{"compound": "Cd5ZnS6", "space_group": "No. 156", "method": "DFT-PBEsol", "calculated smallest direct gap [eV]": 1.066}
{"compound": "HfMoSe2Te2", "space_group": "No. 187", "method": "r2SCAN+rVV10", "volume [Å³/atom]": 25.1}